## tetragonal O3PbTi, Ir_{Pb}
r2SCAN meta-GGA results
remark: the spin is unsure
Ir site-projected magnetic moment inside the PAW augmentation sphere, defect charge +1: 1.39 Bohr magnetons
Ir site-projected magnetic moment inside the PAW augmentation sphere, defect charge 0: 0.76 Bohr magnetons